- Sc4AlN3 (P63/mmc): r²SCAN bulk modulus 147 GPa
- Cu₄ZrS₄ (I4̄2m): r²SCAN bulk modulus 80 GPa